First-principles data

We ran DFT (PBEsol) on perovskite-type BaTiO3 in which lead replaces 6 of the barium atoms in 8 formula units (SG P4mm, 1 SQS cell, unstressed) (remark: not checked against measurements) and found that its min. optical phonon freq. at Γ (40 atoms/cell, no NAC) is 53 cm^-1 and its highest long-wavelength optical phonon frequency (40-atom cell, no longitudinal-transverse splitting) is 804 cm^-1.
When perovskite-type SrTiO3 in which barium replaces 4 of the strontium atoms in 8 formula units (one quasi-random cell, (111) film clamped to the lattice of SrRuO3, space group Cc) is calculated with DFT (PBEsol) (remark: not checked against measurements; for one orientation of the dopants), the min. optical phonon freq. at Γ (40 atoms/cell, no NAC) is 97 cm^-1 and the highest long-wavelength optical phonon frequency (40-atom cell, no longitudinal-transverse splitting) is 811 cm^-1.